Within DFT-PBEsol, Ba2ZrTiS6 [P-3m1, trigonal] is found to have a formation energy of -1.79 eV/atom.
Within HSE06@PBE, Pb3HfF10 [Pmmm, orthorhombic] is found to have a theoretical minimum direct band gap of 4.730 eV.
Within PBE+D3(BJ), Ga2NP [R3m] (on the lattice of Al2NP) is found to have a density of electronic states g(E) within roughly 0.2 eV on either side of the Fermi level of 0.074 states/eV per atom.
Within MACE-MPA-0 (machine-learned potential), TaWC2 [C2/m, monoclinic] (-2.25% biaxial strain in the (001) plane) is found to have a V/N of 10.6 A^3/atom.
rutile HfO2 [P42/mnm] was studied in GLLB-SC, where its theoretical bandgap energy equals 7.09 eV. Experimentally, HfO2 (phase not stated) has a band gap of 5.8 eV.
Within MACE-MPA-0+D3(BJ) (machine-learned potential), CdSn2Zn3O6 [Pmm2, orthorhombic] is found to have a formation energy of -1.24 eV/atom.
Within DFT-PBEsol, HfZr2TiO8 [Pm, monoclinic] (+1.2% uniaxial strain along [100]) is found to have a longest center-to-vertex distance in the Zr coordination polyhedron of 2.123 angstrom and a mean transverse strain ε_trans of -0.516 %.
Within DFT-PBEsol, ScBa2BiO6 [P4/mmm, tetragonal] is found to have a density of 7.014 g/cc, a mean nearest-neighbor separation of 2.239 angstrom, a unit-cell edge length a of 4.204 angstrom, a c-axis lattice parameter of 8.367 angstrom and an average of the 12 shortest interatomic distances from the Ba site of 2.973 angstrom.